Simulation summary

Calculations on a free-standing (101) film of 6 cation layers cut from tetragonal (P42/nmc) Hf0.5Zr0.5O2 (indexed on a 3.6 × 3.6 × 5.2 Å cell, Hf and Zr in alternate planes, bare, doped with 1 Ce for Hf per 45 Å² cell, dopants in the second cation layer) with PBEsol on r2SCAN+rVV10 geometries (remark: the same calculation in r2SCAN+rVV10 missed its lab check) yield a segregation energy of Ce from the film's middle, negative if favorable of 0.020 eV per Ce.